## hydroxylated alpha-Al2O3 (0001) surface with 15.3 bridging OH groups per square nanometre, reaction O-H* + O-Zr(NMe2)3* → (O)2Zr(NMe2)2* + HNMe2 (later ligand exchange; following O-H* + Zr(NMe2)4 → O-Zr(NMe2)3* + HNMe2; the grafted Zr is bonded to one O and two OH of the surface), 1.37 nm² cell
RPBE//r2SCAN+rVV10 results
remark: not checked against measurements
reaction energy including product desorption: -0.50 eV
reaction energy to the separated products at the best site found: -0.83 eV
reaction energy ΔE before by-product desorption, products adsorbed: -0.16 eV
desorption energy E_des (gaseous product): -0.34 eV